Ba2 Fe8 Ni3 O22 Sb2 (C2/m); HSE; calculated least direct gap: 2.04 eV; calculated band gap with spin-orbit coupling: 1.49 eV
AgVAsO6 (C2/c); HSE; calculated least direct gap: 1.89 eV
Ag1 Dy1 Ra1 S3 (C2/m); HSE (remark: 4f levels left out); calculated least direct gap: 2.02 eV; calculated band gap with spin-orbit coupling: 1.95 eV; calculated least direct gap with spin-orbit coupling: 2.00 eV
Br8 Co2 Cs1 K1 (P-1); HSE; calculated least direct gap: 2.18 eV